First-principles data

We ran hybrid DFT (HSE06) on tetragonal As2ErPd in P4/nmm (at the lattice parameters of UPdAs2) and found that its net magnetization is 0.6 μB per atom.

When tetragonal Fe5Ga4Mn in P4/mmm ([100], [001] shear strain component = +1.12%) is calculated with OFR2, the net magnetization is 0.5 μB per atom.

When hexagonal Co3Pt in P-6m2 is calculated with DFT (PBEsol), the net magnetization is 1.3 μB per atom.

When tetragonal Ca2CrO4 in I4/mmm ([110], [001] shear strain component = +1.5%) is calculated with DFT (PBEsol), the net magnetization is 0.3 μB per atom.

When tetragonal AlCoFe in I4mm is calculated with BEEF-vdW, the net magnetization is 1.2 μB per atom.

When orthorhombic Co5MoNb6 in Immm is calculated with DFT (LDA), the net magnetization is 0.5 μB per atom.

When tetragonal C4CoHgN4Se4 in I-4 (-0.8% biaxial strain parallel to (001)) is calculated with hybrid DFT (HSE06), the net magnetization is 0.2 μB per atom.

We ran AM05 on D019 Fe3Ga (+1.5% biaxial strain parallel to (0001)) and found that its net magnetization is 1.6 μB per atom.

We ran HISS on tetragonal Ba2MnO6Te in P4/mmm (P4/mmm-type order, 33% pairs of dissimilar atoms) and found that its net magnetization is 0.4 μB per atom.

We ran DFT (PBEsol) on cubic Lu3OTi in Pm-3m and found that its net magnetization is 0.3 μB per atom.

When rhombohedral Al4MnPd2 in R-3m (magnetic moments reversed on every other (10-10) plane) is calculated with DFT (PBEsol), the net magnetization is 0.0 μB per atom.

When monoclinic Fe4Ge4SrZr in C2/m is calculated with DFT (PBEsol), the net magnetization is 0.7 μB per atom.

When triclinic Al5Co2Ir2Ni in P-1 (C2/m ordered phase) is calculated with hybrid DFT (HSE06), the net magnetization is 0.2 μB per atom.

We ran HISS on trigonal O6Rh2Sr in P-31m and found that its net magnetization is 0.4 μB per atom.

We ran PBEsol+SOC on cubic Ga2Np in Fd-3m and found that its net magnetization is 1.2 μB per atom.

When orthorhombic AuCsMnTe2 in Cmme (parallel spins) is calculated with DFT (r2SCAN), the net magnetization is 1.0 μB per atom.